Simulation summary

α-quartz GeO2 (P3121), Hf substituting for Ge, q = +1, S = 1/2, approximately C1 symmetry by DD-PBE0 on HSE06 geometries => net spin magnetization summed over all Ge sites -0.01 electrons, net spin magnetization summed over all Hf sites -0.02 electrons, net spin magnetization summed over all O sites 1.03 electrons
gaseous Zr(NHMe)(NMe2)3, name: tris(dimethylamido)(methylamido)zirconium by G0W0@ωB97X-D3(BJ)//ωB97X-D3(BJ) (remark: not checked against measurements) => binding energy of occupied level 19 counted down from the HOMO, degenerate levels counted once 25.9 eV, binding energy of occupied level 20 counted down from the HOMO, degenerate levels counted once 26.7 eV, binding energy of occupied level 21 counted down from the HOMO, degenerate levels counted once 35.6 eV
O impurity at the coincidence interface of (111)-oriented Cu and (110)-oriented Mo, A = 1.11 nm² per solute, coincidence lattice of 10:8 surface meshes, azimuthal rotation 5.3°, Mo strained by 0.3% and -1.7% by r²SCAN (remark: not checked against measurements; an idealized interface, with no sites tried inside the Mo; the conductor would break within itself first) => free-surface segregation energy from an interstitial site in bulk Cu (negative if bound) (solute on the Mo fracture surface) -4.32 eV
amorphous InGaO_x (In/Ga = 1/5), Ga atom (bonded to 5 O; 3.91 Å from the defect) at an O vacancy with one H 2.8 Å away (charge -1; as H on metal; the missing O was bonded to 3 Ga; the metals nearest to the vacant site are Ga at 1.5 Å, Ga at 1.7 Å, Ga at 2.2 Å, Ga at 3.2 Å and Ga at 3.3 Å) by HSE06 on r2SCAN geometries (remark: such values missed their lab check; a learned potential made the glass; metals trap two of the electrons, and in HSE06 such forms are almost never as stable as charge +1) => nuclear quadrupole coupling constant C_Q of ⁷¹Ga 9.2 MHz
AlN(10-10) with NH2 and H coadsorbed on all surface Al and N sites, respectively (one per site), reaction N-H* + ZrCl4 → N-ZrCl3* + HCl (first ligand exchange), simulation box cross-sectional area: 0.93 nm2 by transition-state theory on rev-vdW-DF2//r2SCAN+rVV10 (remark: r2SCAN+rVV10 missed its lab check on barriers; other bonds change too; the products lie above the transition state) => log₁₀ of the barrier-crossing rate constant (s⁻¹) from an intermediate at 100 °C 5.9, log₁₀ of the barrier-crossing rate constant (s⁻¹) from an intermediate at 200 °C 7.2, log₁₀ of the barrier-crossing rate constant (s⁻¹) from an intermediate at 300 °C 8.1, log₁₀ of the barrier-crossing rate constant (s⁻¹) from an intermediate at 400 °C 8.8
bare monoclinic ZrO2(-111), ordered monolayer of the phosphonic acid C6H6F9O3P (R-PO(OH)2 → RPO3H* + H*, R = 1H,1H,2H,2H-perfluorohexyl, H* on a surface anion), 3.38 molecules per nm², 3 per cell by r2SCAN+rVV10 on rev-vdW-DF2 geometries (remark: this kind of calculation missed its lab check; such changes were mostly too negative) => vacuum level shift ΔE_vac on coating, excluding band bending 0.54 eV
additional Sb atom in organosilicate glass (SiCOH) containing one CH3 group for every three Si, charge +1, Fermi level at the gap centre, ⟨lowest-energy site⟩ averaged over the simulation cells by PBEsol on r2SCAN geometries (remark: not checked against measurements; the glass is a bond-switching model) => E_sol (ref. bulk Sb) 2.77 eV, solution energy relative to a free Sb atom -0.33 eV
bare Rh(111) substrate, ordered monolayer of the carboxylic acid C12H24O2 (R-COOH → RCOO* + ½ H2, R = undecyl), molecular coverage 4.6 nm⁻², 2 per periodic cell by rev-vdW-DF2 (remark: not checked against measurements) => SAM formation energy per molecule vs the unfunctionalized surface and gas-phase precursor (negative if exothermic) -1.68 eV, area-normalized reaction energy with respect to the uncoated substrate and the vapor (negative values favorable) -7.7 eV/nm², surface work function prior to functionalisation 5.46 eV
amorphous SiO2 surface with 4.1 OH groups per nm², band of the antisymmetric N-C stretch of CH2 bonded to C and N (mixed with the rock of CH3 bonded to C; rock of CH2 bonded to C and N; one mode per cell) at the reacting site after the step O-H* + SiMe3(NEt2) → O-SiMe2(NEt2)* + CH4, computational cell 1.5 nm² in area by r2SCAN+rVV10 (remark: such values missed their lab check in r2SCAN+rVV10; one small patch, and a learned potential made the glass; the product may have lower forms) => harmonic vibrational frequency 1164 cm^-1
amorphous InGaO_x (In/Ga = 3/1), In atom (neighbours O at 2.02, 2.05, 2.14, 2.24 and 2.28 Å; nearest metal In at 3.13 Å), defect-free, melt-quenched sample 8 by r²SCAN (remark: not checked against measurements; a learned potential made the glass) => initial-state indium 1s core-electron binding energy minus its mean value in the film without defects 0.20 eV
amorphous GaZnO_x (Ga/Zn = 1/1), Ga atom (bonded to 4 O; 3.83 Å from the defect) at an O vacancy holding one H (charge -1; as H on metal; the missing O was bonded to 1 Ga and 3 Zn; nearest metals Zn at 1.7 Å, Ga at 1.7 Å, Zn at 1.8 Å, Zn at 2.1 Å and Zn at 3.7 Å) by LAK on r2SCAN geometries (remark: such values missed their lab check; a learned potential made the glass; it may ionize in a larger cell; metals trap two of the electrons) => nuclear quadrupole coupling constant C_Q of ⁷¹Ga -17.8 MHz
amorphous In-Ga-Zn-O (In:Ga:Zn = 1:3:6), Zn atom (bonded to 5 O; 3.51 Å from the defect) at an O vacancy (charge +2; the missing O was bonded to 1 Ga and 2 Zn; nearest metals Zn at 2.3 Å, Zn at 2.4 Å, Ga at 2.5 Å, Zn at 2.9 Å and Ga at 3.0 Å) by HSE06 on r2SCAN geometries (remark: such values missed their lab check; a learned potential made the glass) => ⁶⁷Zn quadrupolar coupling constant C_Q -24.5 MHz
clean (0001) face of Al2O3 in the alpha phase, Cl atom (bonded to W; Cl-W 2.27 Å) of intact adsorbed WOCl4, 0.73 nm⁻² coverage by PBEsol ΔSCF on r2SCAN+rVV10 geometries (remark: not checked against measurements; partly dissociated, with a bond stretched by over 18%; at best metastable, as a reacted form is lower; a bond of the surface opens; less sure, as electrons probably drifted into a level that the hole pulls down) => Cl 2p3/2 XPS chemical shift referenced to the Cl atom bonded to W in the free WOCl4 molecule -1.27 eV
the aqueous equilibrium [Mg(C6H5O2)(H2O)4]⁺ ⇌ [Mg(C6H4O2)(H2O)4] + H⁺, ligand, in any protonation state: catecholate by r2SCAN-D4/SMD//B3LYP-D4 with 12 explicit outer waters (remark: the same calculation in ωB97M-V/SMD missed its lab check; the method's mean absolute error on like measurements is 2.6 log units) => acidity constant pK_a at 25 °C 4.9
O-deficient, Na-doped monoclinic HfO2 (P21/c), 6.25% of cation sites holding Na and 4.69% of O sites empty for charge neutrality, zero pressure, one Hf30Na2O61 SQS by PBEsol (remark: not checked against measurements) => shortest pseudocubic lattice parameter 5.110 Å, intermediate edge length of the pseudocubic cell 5.172 Å, longest cell edge in the pseudocubic setting 5.291 Å
gaseous TiF2(NH3), name: amminedifluorotitanium by binary-encounter-Bethe (BEB) theory on G0W0 levels//ωB97X-D3(BJ) (remark: not checked against measurements) => peak electron-impact total ionization cross section (TICS) 9.95 Å², E(σ_max) for electron-impact ionization 94 eV
polar orthorhombic (Pca21) Hf0.5Zr0.5O2 with Y on 3.12% of the cation sites and F on 1.56% of the anion sites, zero pressure, one Zr16Hf15YO63F SQS by PBEsol (remark: not checked against measurements) => bulk modulus (Voigt–Reuss–Hill average) 212 GPa, Hill-averaged shear modulus 106 GPa
zircon-type HfSiO4, complex of La substituting for Hf and Ti substituting for Hf, charge +1, spin 1, about C1 symmetry, nucleus: Ti with 7 O at 1.91 to 2.10 Å, part of the defect, 3.03 Å from the atom with the most spin by DD-PBE0 on HSE06 geometries (remark: not checked against measurements) => ⁴⁷Ti quadrupolar coupling constant -14.4 MHz
amorphous In-Ga oxide (In:Ga = 2:1), H atom (of a hydroxyl; nearest O at 0.985 and 1.74 Å; its O has In at 2.17 Å (which has 6 O), In at 2.29 Å (5 O), In at 2.38 Å (6 O)) at interstitial H (charge -1; as a hydroxyl; nearest metals In at 2.4 Å, Ga at 2.4 Å, In at 2.6 Å, In at 2.6 Å and In at 3.1 Å) by LAK on r2SCAN geometries (remark: such values missed their lab check, which had only other elements; a learned potential made the glass; metals trap two of the electrons, and in HSE06 such forms are almost never as stable as charge +1; includes a lasting rearrangement of the glass) => C_Q (e²qQ/h) of ²H 0.229 MHz, electric field gradient asymmetry parameter 0.07
GaN(10-10) with coadsorbed NH2 (one on each surface Ga) and H (one on each surface N), etch step *NH + HBr(g) → Br (held as an anion, near the surface but with no covalent bond to it) + *NH-H (HBr splitting its H-Br bond), simulation box with 0.99 nm² in-plane area by rev-vdW-DF2//r2SCAN+rVV10 (remark: not checked against measurements; a barrierless path may exist; a higher saddle may lie on the way; a lower path may exist; the saddle covers only a later part of the step; the saddle may be that of another motion) => TS energy relative to isolated reactants 0.58 eV, effective barrier (largest energy rise from an earlier to a later state along the pathway) 2.16 eV
W (Im-3m), randomly placed Ta atoms on W sites, 6.0 per 100 lattice sites by PBEsol => typical nearest-neighbor distance d(Ta–Ta) 3.24 Å, typical shortest Ta–W distance for each Ta atom 2.73 Å, typical nearest-neighbor distance d(W–W) 2.71 Å
shorted parallel-plate capacitor made of (0001)-oriented WZ ZnO and (111)-oriented, nitrogen-terminated HfN electrodes, thickness: 8 cation planes, electrodes: HfN (B1) strained to the film, model: abrupt single-domain, plane numbering: along P by r2SCAN+rVV10 (remark: not checked against measurements; an electrode reconstructed) => N(EF) in cation plane 1 0.0093 per eV per cation, N(EF) in cation plane 2 0.0037 per eV per cation, N(EF) in cation plane 3 0.0020 per eV per cation, N(EF) in cation plane 4 0.0018 per eV per cation, N(EF) in cation plane 5 0.0019 per eV per cation, N(EF) in cation plane 6 0.0018 per eV per cation
polar orthorhombic (Pca21) HfO2 with La on 3.12% of the cation sites and H on 1.56% of the anion sites, 0 GPa, one Hf31LaO63H quasirandom supercell, spatially uniform +P to −P switching, cross-plane oxygen motion through Pbcm by HSE06 on r2SCAN+rVV10 geometries => calculated Eg (at the transition state) 5.77 eV
bare Co(0001) substrate, ordered monolayer of the phosphonic acid C7H9O3P (R-PO(OH)2 → RPO3H* + ½ H2, R = benzyl), molecular coverage 3.17 nm⁻², 1 per periodic cell by rev-vdW-DF2 (remark: not checked against measurements) => SAM formation energy per molecule vs the unfunctionalized surface and gas-phase precursor (negative if exothermic) -2.10 eV, area-normalized reaction energy with respect to the uncoated substrate and the vapor (negative values favorable) -6.7 eV/nm², surface work function prior to functionalisation 5.23 eV
C replacing Ga near the interface between an Al2O3 overlayer and GaN(0001), d = 1.3 Å into GaN, interface 1: Ga-polar GaN(0001)/Al2O3 by HISS (remark: one site in one model; one charge is only metastable; the same calculation in HSE06 missed its lab check) => E(0/-1) − EV, with EV of GaN 4.20 eV
gaseous AlBr3(NCMe), name: (acetonitrile)tribromoaluminium by G0W0@ωB97X-D3(BJ)//ωB97X-D3(BJ) => binding energy of occupied level 1 counted down from the HOMO, degenerate levels counted once 9.8 eV
elementary step AlCl3* → AlCl2* + Cl* on Al3Sc(111) (Al/Sc termination, I precoverage 5.2 nm⁻²), slab area 1.16 × 10⁻¹⁴ cm² per cell by r2SCAN+rVV10//rev-vdW-DF2 (remark: the same calculation in rev-vdW-DF2 missed its lab check on clean surfaces' barriers; the saddle has no imaginary mode on a rigid slab; the layer rearranges into a higher form than its reference, and a lower one may exist; it binds differently on the clean surface) => transition-state destabilization relative to the clean surface, both energies referenced to the gas (positive = less stable) 1.09 eV
complex of fluorine with a Si dangling bond (back-bonded to 2 Si + 1 O) in the near-interface region of HfSiO4 on Si(001), 0.7 Å below the upper HfSiO4/Si(001) interface (interface 1), in the Si by HSE06 (remark: one site in one model) => total spin moment in charge state 0 0.00 μ_B, shortest interatomic distance from the F atom to a bonded neighbour, Si, charge state 0 1.607 Å, intrinsic atomic orbital charge, F atom, q = 0 -0.54 e
gaseous CoCp(CO)(CNMe), name: carbonyl(cyclopentadienyl)(methyl isocyanide)cobalt by r2SCAN-D4//ωB97X-D3(BJ) (remark: not checked against measurements) => anion vertical detachment energy 1.16 eV
the aqueous cleavage of the Si-C bond of Si(OH)F2-CH2SiH3 (a cluster model of SiC or SiCO) by two HF, 3 further explicit waters, etchant at 1 mol/L, its parts already together, associative path by ωB97M-V/C-PCM//B3LYP-D4 (remark: this method missed its lab check) => free energy of the pre-reaction complex with respect to the isolated reactants at 25 °C 36.4 kJ/mol, Gibbs free energy of the first transition state (Si-F bond formation and 4 H transfers) relative to the separated reactants at 25 °C 52.6 kJ/mol, relative free energy ΔG of the adduct IM1 at 25 °C (separated reactants taken as zero) 28.0 kJ/mol, free energy of the second transition state (Si–F bond formation and hydrogen transfer) with respect to the isolated reactants at 25 °C 57.9 kJ/mol, free energy of intermediate 2 (an adduct) with respect to the isolated reactants at 25 °C 49.4 kJ/mol, Gibbs energy of the third transition state relative to the separated reactants (Si-C breaks and 3 H transfers, 25 °C) 142.8 kJ/mol
N on Si's site near the interface of pseudomorphic Si0.75Ge0.25 on Si(001), 0.3 Å deep in Si, measured from interface 1 by TASK (remark: one site in one model; one charge is only metastable; the same calculation in HSE06 missed its lab check) => E(+1/0) − EV, with EV of Si0.75Ge0.25 -0.14 eV
otherwise clean GaAs(001)-c(4×4)α, reaction AsH2C(CH3)3(g) + CH3* → AsHC(CH3)3* + CH4(g) (exchange with a surface group; the molecule's H atom bonds to the surface group's C atom, and the rest of the molecule stays on the surface) at a surface Ga atom, a neighbouring As bears H, the dimer is the middle one of its block, 1.28 nm² cell by r2SCAN+rVV10 => ΔE_ZPE of the intrinsic activation barrier (adsorbed state → TS) -0.08 eV, ΔE_ZPE of the TS with respect to the separated reactants -0.07 eV, ZPE(adsorbed state before reaction) − ZPE(separated reactants) 0.01 eV, ZPE(separated products) − ZPE(separated reactants) 0.02 eV